Within PBE0-D3(BJ)//ωB97X-D3(BJ), gaseous Zr(NEt2) (name: (diethylamido)zirconium) (remark: not checked against measurements) is found to have a VDE (anion) of 0.64 eV. Within harmonic transition-state theory on rev-vdW-DF2, the reaction Al(C2H5)2(Cp)* → Al(C2H5)2* + (Cp)* on Al/Ni-terminated NiAl(110) (remark: this method missed its lab check on barriers; no saddle was found on the path) is found to have a log10(k$_{1}$/s⁻¹), forward step, T = 200 °C of 11.9, a log10(k$_{1}$/s⁻¹), forward step, T = 300 °C of 12.2, a log10(k$_{1}$/s⁻¹), forward step, T = 400 °C of 12.5, a log10 of the reverse rate constant in s⁻¹ at 300 °C, per site at unit coverages of 8.5 and a log10 of the reactive sticking coefficient at 300 °C of 0.0. Within rev-vdW-DF2, SiBr$_{3}$/NbSi$_{2}$(10$\bar{1}$2) (Si-terminated) (remark: some starts fell apart, so it may be short-lived) is found to have a net adsorbate charge (Bader partitioning of the electron density) of -0.52 e, a change in work function due to adsorption of one adsorbate per 1.53 nm² of 0.22 eV and a top harmonic vibrational frequency of the adsorbed species of 390 cm^-1. An I atom (bonded to Ti, and to 3 Ru of the surface; one of 2 alike) of intact adsorbed TiI4 on Ru(0001) with one hcp-bound O atom per four top-layer Ru atoms (2×2 periodicity) (coverage 0.99 per nm²) was studied in r2SCAN on r2SCAN+rVV10 geometries (remark: partly dissociated, with a bond stretched by over 18%; at best metastable, as a reacted form is lower; a bond of the surface opens), where its ground-state QTAIM charge of I equals -0.25 e, its Bader charge of I with the core hole (hole charge included) equals 0.04 e, its adsorbate's uptake of Bader electrons in response to core ionisation (overstates the charge transfer) equals 0.82 and its peak-to-peak variation of the initial-state iodine 3d5/2 shift among like atoms equals 0.12 eV. Within HSE06, Ni on Si's site in diamond cubic Si (Fd-3m) (charge +1, spin 1/2, about C3v symmetry, nucleus: Si with 4 Si at 2.36 Å, 7.64 Å from the atom with the most spin, mean of 3 alike) (remark: sensitive to the k-mesh; the isotropic part lacks core polarization) is found to have an isotropic hyperfine constant a(²⁹Si) of -3.98 MHz and a ²⁹Si anisotropic hyperfine parameter b (with A∥ = a + 2b) of -1.32 MHz. The etch step (*O)3Si(CH3) + H2O(g) → (*O)2Si(CH3)(OH) + *OH (H2O breaking the Si-O back bond) on a-SiO$_{2}$ with 4.1 Si-CH$_{3}$ groups/nm² (at the Si that starts bonded to O at 1.62, O at 1.64, O at 1.67 and C at 1.85 Å, whose 1.62 Å bond breaks, 1.45 nm² cell) was studied in HSE06-D3(BJ)//r2SCAN+rVV10 (remark: not checked against measurements; may include the release of crowding strain; one patch of a glass that a learned potential made; one site of one small amorphous model), where its energy change on forming the product from the separated reactants equals 0.32 eV. Within rev-vdW-DF2, one W atom in Ir(100) (substitutional site, top surface layer) (remark: this method missed its lab check on pure metals; the real surface reconstructs, unlike this one) is found to have a substitution energy E$_{sub}$ (W on the Ir site, elemental solid reference states) of -0.29 eV and an energy of segregation from the corresponding site 3.8 Å deep to this site (negative if favorable) of 0.66 eV. Within LAK on r2SCAN geometries, an In atom (bonded to 6 O; 2.98 Å from the defect) at an O vacancy holding two H (charge +2; as one H on metal and a hydroxyl; the missing O was bonded to 2 Ga and 1 Zn; nearest metals Ga at 1.9 Å, Ga at 2.0 Å, Zn at 2.9 Å, Ga at 3.3 Å and Ga at 3.3 Å) in a-In–Ga–Zn–O with cation ratio In:Ga:Zn = 1:3:2 (remark: such values missed their lab check, which had only other elements; a learned potential made the glass) is found to have a ¹¹⁵In nuclear quadrupole coupling constant (C_Q) of 301 MHz. Within B3LYP-D4/C-PCM, the first transition state in the aqueous cleavage of the Si-C bond of Si(OH)3-CH2SiH3 (a cluster model of SiC or SiCO) by HF (1 further explicit water, etchant at 1 mol/L, dissociative path; at this point: Si-C breaks and 2 H transfers) is found to have a d(Si–C) for the bond to the leaving group of 1.962 angstrom and a magnitude of the imaginary vibrational frequency of 145 cm^-1. O$_{2}$ adsorbed on the Ni/Si-terminated NiSi(111) surface was studied in r2SCAN+rVV10//rev-vdW-DF2 (remark: the same calculation in rev-vdW-DF2 missed its lab check), where its ΔE$_{ads}$ (negative for stable adsorption) equals -3.17 eV and its formation energy ΔE$_{f}$ with respect to gaseous H$_{2}$O and H$_{2}$ equals 1.80 eV. atomic tin at the coherent boundary between (111)-oriented Cu and two-layer h-BN (one solute atom per 0.66 nm², matched at 1:1 surface cells, rotated by 0°, BN strained by 0.7% and 0.7%) was studied in rev-vdW-DF2 (remark: not checked against measurements; an idealized interface, with no sites tried inside the BN), where its E$_{seg}$ at the most favorable segregation site, relative to a substitutional site in bulk Cu (negative if bound) equals -1.00 eV. the 180-degree domain wall lying in (010) in ferroelectric Pca21 Hf$_{0.821}$Ce$_{0.179}$O$_{2}$ (with the tetragonal pattern reversed and the polar layers in register, which is locally Pbca, one random arrangement of 168 sites) was studied in r2SCAN on r2SCAN+rVV10 geometries (remark: not checked against measurements), where its γ$_{DW}$ equals -21 mJ/m² and its mean barrier for the wall to move one step, held flat (with oxygen crossing the cation plane) equals 332 mJ/m². Within ωB97M-V//PBE0-D3(BJ), the gas-phase reaction SnH3(NHMe) → SnH4 + HN=CH2 (remark: not checked against measurements) is found to have an enthalpy of reaction at 298 K of 90.5 kJ mol⁻¹, a Gibbs free energy change of the reaction at 298 K and 1 bar of 53 kJ mol⁻¹, a Gibbs free energy change of the reaction at 500 K and 1 bar of 27 kJ mol⁻¹ and a Gibbs free energy change of the reaction at 700 K and 1 bar of 2 kJ mol⁻¹. Within PBEsol, wurtzite-type Al$_{0.75}$Sc$_{0.25}$N with gadolinium substituted on 4.17% of the cation sites (stress-free, one quasi-random Al34Sc12Gd2N48 cell) (remark: not checked against measurements) is found to have an a of 3.256 angstrom and a c-axis lattice parameter of 5.023 angstrom. A Zn atom (bonded to 4 O; 3.69 Å from the defect) at an O vacancy (charge 0; the missing O was bonded to 1 In, 1 Ga and 2 Zn; nearest metals Zn at 1.6 Å, Ga at 1.8 Å, Zn at 1.8 Å, In at 2.9 Å and Zn at 3.4 Å) in a-In–Ga–Zn–O with cation ratio In:Ga:Zn = 2:1:2 was studied in HSE06 on r2SCAN geometries (remark: such values missed their lab check; a learned potential made the glass; the sign means little, as η is near 1), where its ⁶⁷Zn quadrupole coupling constant (C_Q) equals -28.5 MHz. Within a collision-limit estimate on ωB97M(2)//PBE0-D3(BJ) with Lindemann falloff, the gas-phase reaction CF3C(O)CCOH → CF3C(O)CCO + H (remark: not checked against measurements) is found to have a log10 of the upper limit to the rate constant in s⁻¹ at 300 °C in 100 Pa of N$_{2}$ of -10.0. Within LAK + Boltzmann transport with a constant mean free path, the Ba-Pt-Al compound Ba$_{3}$Pt$_{4}$Al$_{4}$ (Cmcm) (r2SCAN structure, axes b < a < c) (remark: not checked against measurements) is found to have a transverse ordinary magnetoresistance Δρ/ρ$_{0}$ (three-axis mean, B × mean free path = 100 T·nm) of 4.5 %, a transverse ordinary magnetoresistance Δρ/ρ$_{0}$ (three-axis mean, B × mean free path = 1000 T·nm) of 78 %, an ordinary (orbital) longitudinal magnetoresistance averaged over three axes at a field–mean-free-path product of 100 T nm of 2.1 % and an ordinary (orbital) longitudinal magnetoresistance averaged over three axes at a field–mean-free-path product of 1000 T nm of 28 %. Aniline adsorbed on HfO$_{2}$ (amorphous, 6.7 surface F per nm²) (1.19 nm² cell) was studied in transition-state theory on rev-vdW-DF2//r2SCAN+rVV10 (remark: not checked against measurements; includes a rearrangement of the surface; one patch of a glass that a learned potential made; the slab has a lower form), where its k$_{B}$ T² d ln k$_{des}$/dT for molecular desorption at 250 °C equals 1.22 eV, its log10 of the molecular desorption rate constant in s⁻¹ at 150 °C equals 3.0, its log10 of the molecular desorption rate constant in s⁻¹ at 250 °C equals 5.8, its log10 of the molecular desorption rate constant in s⁻¹ at 350 °C equals 7.6 and its log10 of the molecular desorption rate constant in s⁻¹ at 450 °C equals 9.0. a free-standing (001) slab of polar orthorhombic (Pca21) ZrO$_{2}$ with 2 cation layers (polar axis c, with 2 H2O taken up on each face per 27 Å² cell, faces named by its polarization as cut) was studied in PBEsol on r2SCAN+rVV10 geometries (remark: the same calculation in r2SCAN+rVV10 missed its lab check; the film left that phase as it relaxed, and what it became depends on the search; rough, as the bare film leaves this phase), where its energy of adsorption on the initially bare film, per H$_{2}$O (negative when energetically favoured) equals -1.262 eV. Pd_Mo in MoSi$_{2}$(112) (tetragonal, Si-terminated, site depth 1.1 Å) was studied in rev-vdW-DF2 (remark: this method missed its lab check on pure metals; metastable, as a structure with a displaced host atom lies lower), where its substitution energy E$_{sub}$ (Pd on the Mo site, elemental solid reference states) equals 0.72 eV and its energy of segregation from the corresponding site 5.0 Å deep to this site (negative if favorable) equals -0.91 eV. an interface-adjacent H interstitial in the Al$_{2}$O$_{3}$/GaN(0001) heterostructure (5.1 Å into the amorphous Al2O3 from interface 1, the Ga face, (0001), of GaN against Al2O3, bonded to 1 O at charge +1, bonded to 1 Al at charge -1) was studied in HSE06 (remark: one site in one model; shallow levels aren't counted; includes a wider rearrangement of the stack), where its thermodynamically stable charge state for E$_{F}$ at the GaN valence band maximum equals 1 e and its stable charge state at the CBM of GaN equals -1 e. F$_{\mathrm{N}}$-F$_{\mathrm{N}}$ in alpha-gallium mononitride (charge 0) was studied in r²SCAN (remark: such values missed their lab check), where its ΔE$_{B}$(N 1s) w.r.t. perfect bulk (initial-state approx., 1 atom, 4.2 Å from defect center) equals 0.15 eV, its ΔE$_{B}$(N 1s) w.r.t. perfect bulk (initial-state approx., 1 atom, 4.4 Å from defect center) equals -0.27 eV, its ΔE$_{B}$(N 1s) w.r.t. perfect bulk (initial-state approx., 1 atom, 4.5 Å from defect center) equals -0.27 eV and its ΔE$_{B}$(N 1s) w.r.t. perfect bulk (initial-state approx., 1 atom, 4.6 Å from defect center) equals 0.05 eV. the dissociative attachment process e + WClBr$_{3}$ → Br + WClBr$_{2}$⁻ in the gas phase was studied in CCSD(T)//ωB97X-D3(BJ) (remark: not checked against measurements), where its thermochemical threshold at 0 K equals 1.14 eV. the gas-phase reaction [Al(OEt)3]2 → 2 Al(OEt)3 was studied in a collision-limit estimate on PBE0-D3(BJ) (remark: not checked against measurements), where its upper-bound log10 k(p→∞) at 200 °C, with k in s⁻¹ equals -9.9, its upper-bound log10 k(p→∞) at 300 °C, with k in s⁻¹ equals -4.5 and its upper-bound log10 k(p→∞) at 400 °C, with k in s⁻¹ equals -0.8.